{"compound": "gaseous TiCl3(NH2)", "system": "name: amidotrichlorotitanium", "method": "ωB97X-D3(BJ)", "θ_max(Cl–Ti–N) [°]": 109}
{"compound": "gaseous TiCl4(NMe3)⁻", "system": "doublet, anion of: tetrachloro(trimethylamine)titanium", "method": "ωB97X-D3(BJ)", "θ_max(Cl–Ti–N) [°]": 179}
{"compound": "gaseous TiCl3(NEtMe)", "system": "name: trichloro(ethylmethylamido)titanium", "method": "ωB97X-D3(BJ)", "θ_max(Cl–Ti–N) [°]": 108}
{"compound": "gaseous TiCl4(NH3)⁺", "system": "doublet, cation of: amminetetrachlorotitanium", "method": "ωB97X-D3(BJ)", "θ_max(Cl–Ti–N) [°]": 150}